DFT results

formula, case, theory, remark, result
amorphous Zr2Al2O7, Cr on Al's site, HSE06, this method failed its lab check; a learned potential made the glass, standard deviation over sites of the +2/+1 transition level above the valence band edge 0.24 eV; standard deviation over sites of the +1/0 transition level above the valence band edge 0.43 eV; standard deviation over sites of the 0/-1 transition level above the valence band edge 0.33 eV; standard deviation over sites of the +2/0 transition level above the valence band edge 0.18 eV
amorphous TiO2, interstitial Co, HSE06, this method failed its lab check; a learned potential made the glass; the carrier often lies away from the defect, standard deviation over sites of the +4/+3 transition level above the valence band edge 0.32 eV; standard deviation over sites of the +4/+2 transition level above the valence band edge 0.13 eV